DFT results

RuCoNiPdSi8 in R3m by DFT-PBE (remark: doubtful: the cell and its end members may not have kept one structure) => energy of mixing from RuCoNi2Si8 and RuCoPd2Si8 in the R-3m structure 3.040 meV/atom